Simulation summary

trigonal Zr3NbAl2C2 [P3m1, no. 156]
functional: LAK
remark: doubtful: it includes the strain energy of another functional's geometry
formation energy: -0.7 eV/atom

tetragonal KLaSn2O6 [P4/mmm, no. 123]
functional: SCAN
formation energy: -2.4 eV/atom

rhombohedral CuGaSeTe [R3m, no. 160]
functional: HSE06+D3(BJ)
formation energy: -0.1 eV/atom

tetragonal Ti2Fe2Ir2AlGa [P-4m2, no. 115]
functional: TPSS
remark: doubtful: it includes the strain energy of another functional's geometry
formation energy: -0.8 eV/atom

orthorhombic Re5In [Cmmm, no. 65]
functional: PBEsol
formation energy: 0.4 eV/atom

orthorhombic NbCo [Pnma, no. 62]
functional: r²SCAN
formation energy: 0.0 eV/atom

triclinic Al3GaN3P [P1, no. 1]
functional: PBEsol
formation energy: -0.9 eV/atom

PuSi3 [P4/mmm]
functional: SevenNet-0 (machine-learned potential)
formation energy: -0.4 eV/atom

BaCdAu2As2 [P-3m1]
functional: r²SCAN
formation energy: -0.5 eV/atom

orthorhombic NbV2Pb6 [C222, no. 21]
functional: PBEsol
formation energy: 0.4 eV/atom

In3GaP2Bi2 [Amm2]
functional: LDA
remark: doubtful: it includes the strain energy of another functional's geometry
formation energy: 0.0 eV/atom

trigonal Ni5AuIn9 [P31m, no. 157]
functional: r2SCAN+rVV10
formation energy: -0.2 eV/atom

trigonal HfZrMoS6 [P-31m, no. 162]
functional: r2SCAN+D3(BJ)
formation energy: -1.4 eV/atom

trigonal ordered Sn0.5Ge0.5Pb5 [P3m1, no. 156]
functional: MS0
formation energy: 0.2 eV/atom

monoclinic BaSCl [C2/m, no. 12]
functional: WC
formation energy: -2.0 eV/atom

tetragonal LaTa2Sn2 [I4/mmm, no. 139]
functional: r²SCAN
formation energy: -0.3 eV/atom